compound, symmetry, system, theory, remark, d(W–As) for the 2nd–3rd closest As neighboring W or its starting site [Å], spring constant for stretching between tungsten and each of the 2nd through 3rd closest arsenic atoms adjacent to it or to its initial position [eV/Å²], length of the 4th to 5th shortest W···As contacts among As atoms neighboring W or its site before relaxation [Å], W–As stretching force constant for the 4th to 5th nearest As among the neighbors of W and of its initial site [eV/Å²], distance r(W–As) to the 6th nearest As (counting atoms neighbouring W or its site before relaxation) [Å], W–As bond-stretching force constant (6th closest As atom among the neighbours of W and of its original site) [eV/Å²]
cubic boron arsenide, F4̄3m, "tungsten-for-boron substitution, -1 charge state, W relaxes to an interstitial-like position next to the vacated site", HSE06, "rough, as its electronic state depends on the k-points; rough, as it relaxed to another structure than r2SCAN's; that move may be an artifact of one k-point", 2.48, 8.8, 2.53, 9.1, 2.56, 9.3